{"compound": "hafnium disulfide", "space_group": "P-3m1", "system": "1T phase, [2-1-10] uniaxial tensile loading, remaining stresses relaxed to zero", "method": "rev-vdW-DF2", "remark": "the same calculation in r2SCAN+rVV10 missed its lab check; in r2SCAN+rVV10 an instability sets in before the peak", "ideal tensile strength (first peak of the true stress) [GPa]": 18.2}
{"compound": "Mo", "space_group": "Im-3m", "system": "ordered alloy with Ru on 1 of 16 Mo sites, neutral Mo15Ru cell of symmetry Pm-3m, in tension along [100], other stresses relaxed", "method": "r2SCAN meta-GGA", "remark": "not checked against measurements; earlier instabilities weren't tested", "ideal tensile strength (first peak of the true stress) [GPa]": 27.9, "engineering tensile strain at the peak stress [%]": 12.5, "change in the ideal tensile strength from the pure host's [%]": -11.5}
{"compound": "VC", "space_group": "Fm-3m", "system": "in tension along [111], other stresses relaxed", "method": "DFT (PBEsol)", "remark": "the same calculation in r2SCAN missed its lab check; in r2SCAN an instability sets in before the peak", "ideal tensile strength (first peak of the true stress) [GPa]": 82.0}
{"compound": "Σ3 (111)[1-10] symmetric tilt grain boundary in fluorite NiSi2", "system": "0 K tensile test along the GB normal without lateral cell relaxation, 450 eV cutoff, 30-site bicrystal with a minimum width of 3.8 Å and a boundary every 16 Å", "method": "RPBE", "remark": "not checked against measurements; usually a few % past an instability", "ideal tensile strength (the highest normal stress) [GPa]": 11.5}
{"compound": "potassium tantalate", "space_group": "Pm-3m", "system": "cubic perovskite, uniaxial tension along [111], lateral stresses relaxed", "method": "HSE06 on r2SCAN geometries", "remark": "the same calculation in r2SCAN missed its lab check; in r2SCAN an instability sets in before the peak", "ideal tensile strength (estimated at r2SCAN's peak strain) [GPa]": 84.2}
{"compound": "Bi occupying Au lattice sites at the Σ7 (321)[-111] symmetric tilt grain boundary in fcc Au", "system": "Bi boundary coverage Γ = 1/(0.32 nm²), extension normal to the boundary at 0 K with the in-plane lattice clamped, bicrystal with 44 sites, least width 5.1 Å and 12 Å between adjacent boundaries", "method": "RPBE", "remark": "not checked against measurements; a rearranged structure's, as its atoms slid first; usually a few % past an instability", "ideal tensile strength (the highest normal stress) [GPa]": 5.5}
{"compound": "cobalt monosilicide", "space_group": "P213", "system": "B20 structure, loaded in tension along [111] under uniaxial stress", "method": "RPBE", "remark": "the same calculation in r2SCAN missed its lab check", "ideal tensile strength (first peak of the true stress) [GPa]": 28.0}
{"compound": "Mo in place of Cu at a Σ5 symmetric tilt grain boundary in FCC Cu (boundary plane (310), tilt axis [001])", "system": "Mo boundary coverage Γ = 1/(0.20 nm²), extension normal to the boundary at 0 K with the in-plane lattice clamped, bicrystal with 40 sites, least width 3.6 Å and 12 Å between adjacent boundaries", "method": "r2SCAN meta-GGA", "remark": "not checked against measurements; usually a few % past an instability", "ideal tensile strength (the highest normal stress) [GPa]": 21.3}
{"compound": "AlN", "space_group": "P63mc", "system": "ordered alloy with B on 1 of 8 Al sites, wurtzite structure, neutral Al7BN8 cell of symmetry P3m1, in tension along [0001], other stresses relaxed", "method": "HSE06 on r2SCAN geometries", "remark": "not checked against measurements; the structure may change to another form before the highest stress; earlier instabilities weren't tested", "ideal tensile strength (estimated at r2SCAN's peak strain) [GPa]": 33.7}
{"compound": "zirconium carbide", "space_group": "Fm-3m", "system": "tensile loading in the [111] direction, uniaxial stress state", "method": "RPBE", "remark": "the same calculation in r2SCAN missed its lab check; in r2SCAN an instability sets in before the peak", "ideal tensile strength (first peak of the true stress) [GPa]": 71.7}
{"compound": "tungsten", "space_group": "Pm-3n", "system": "A15, tension ∥ [111], all other σij = 0", "method": "r2SCAN meta-GGA", "remark": "this method missed its lab check; the functionals may not fail in the same way", "ideal tensile strength (first peak of the true stress) [GPa]": 31.0, "ratio of the ideal strength to the Young's modulus": 0.106}
{"compound": "a perfect crystal of hcp Ru", "system": "pulled normal to (21-30) at 0 K with the lateral lattice held and no shear, in its smallest cell, which allows no slip", "method": "RPBE", "remark": "not checked against measurements", "ideal tensile strength (the highest normal stress) [GPa]": 40.2}
{"compound": "silicon carbide", "space_group": "F-43m", "system": "uniaxial tension along [100] superimposed on a constant hydrostatic pressure of 8 GPa, other stress components relaxed, stress and strain relative to the hydrostatic state", "method": "HSE06 on r2SCAN geometries", "remark": "not checked against measurements", "ideal tensile strength (estimated at r2SCAN's peak strain) [GPa]": 118.1}
{"compound": "gallium antimonide", "space_group": "F-43m", "system": "tensile loading in the [221] direction, uniaxial stress state", "method": "DFT (PBEsol)", "remark": "the same calculation in r2SCAN missed its lab check", "ideal tensile strength (first peak of the true stress) [GPa]": 8.93}
{"compound": "indium phosphide", "space_group": "F-43m", "system": "periodically ordered alloy containing 1 Si_In per 8 In lattice sites, charge-neutral In7SiP8 cell with F-43m symmetry, under [111] uniaxial tensile stress, remaining stresses zero", "method": "RPBE", "remark": "not checked against measurements; earlier instabilities weren't tested", "ideal tensile strength (first peak of the true stress) [GPa]": 8.69, "engineering tensile strain at the peak stress [%]": 16.2, "change in the ideal tensile strength from the pure host's [%]": -6.5}